{"formula": "C12H14N2O", "sg": "P21", "xc": "r²SCAN+rVV10", "atomic volume [A^3/atom]": 9.0}
{"formula": "Na2S·5H2O", "sg": "Cmcm", "xc": "r²SCAN+rVV10 shifted to the HSE06 gap", "RI (long-wavelength limit)": 1.62, "high-frequency dielectric constant": 2.63, "n(589 nm)": 1.65, "long-wavelength birefringence": 0.051, "optical birefringence at 589 nm": 0.057, "constringence": 32}
{"formula": "C2H8N10O4", "sg": "P21/c", "xc": "r²SCAN+SOC", "valence-band spin splitting [meV]": 0.00, "valence-band linear Rashba/Dresselhaus spin-splitting coefficient [eV Å]": 0.00, "CB spin splitting [meV]": 0.00, "spin-splitting coefficient αCB [eV Å]": 0.00}
{"formula": "TiIrAl", "sg": "P63/mmc", "xc": "r2SCAN", "electron occupation of the 3d subshell per titanium atom": 2.8, "DOS-weighted average of E − EF over occupied Ti 3d states [eV]": -2.18, "electron occupation of the 5d subshell per iridium atom": 8.2, "DOS-weighted average of E − EF over occupied Ir 5d states [eV]": -3.20, "electron occupation of the 3p subshell per aluminum atom": 2.3, "DOS-weighted average of E − EF over occupied Al 3p states [eV]": -3.70}
{"formula": "Cd3Cs4F12Sr", "sg": "Im-3m", "xc": "r²SCAN+SOC", "valence-band spin splitting [meV]": 0.00, "valence-band linear Rashba/Dresselhaus spin-splitting coefficient [eV Å]": 0.00, "CB spin splitting [meV]": 0.00, "spin-splitting coefficient αCB [eV Å]": 0.00}
{"formula": "Al5Fe6W", "sg": "Cmmm", "xc": "r2SCAN", "electron occupation of the 5d subshell per tungsten atom": 5.0, "DOS-weighted average of E − EF over occupied W 5d states [eV]": -3.40, "electron occupation of the 3d subshell per iron atom": 7.0, "DOS-weighted average of E − EF over occupied Fe 3d states [eV]": -2.04, "electron occupation of the 3p subshell per aluminum atom": 2.4, "DOS-weighted average of E − EF over occupied Al 3p states [eV]": -4.04}
{"formula": "Mg8PtIn5", "sg": "I-4m2", "xc": "r2SCAN", "average Bader volume per Mg atom [Å^3]": 8.3, "average Bader volume per Pt atom [Å^3]": 48.7, "average Bader volume per In atom [Å^3]": 39.8}
{"formula": "C24H12B2N4S4", "sg": "P-1", "xc": "r²SCAN+rVV10", "me* (DOS) [mₑ]": 4.0, "effective conduction band density of states (300 K) [cm^-3]": 2e+20, "E_CB2 − E_CB1 [eV]": 2.24, "valence-band hole effective mass [mₑ]": 2.4, "effective hole mass for density of states calculations [mₑ]": 5.5, "hole effective density of states (Nv) at room temperature [cm^-3]": 3.2e+20}